NbRuBa<sub>2</sub>O<sub>6</sub> in P4/mmm / DFT (r2SCAN) / density of states within about 0.4 eV of the Fermi level 0.210 states/eV per atom / spin polarisation near the Fermi level -58.65 % / largest spin moment on one atom 0.909 μB
Cr<sub>2</sub>Cl<sub>3</sub>Br<sub>3</sub> in R3 / rev-vdW-DF2 / lattice constant a 6.151 Å / lattice constant c 17.66 Å / density 3.875 g/cm³ / mean distance to the nearest neighbour 2.408 Å / mean spacing of the layers 5.887 Å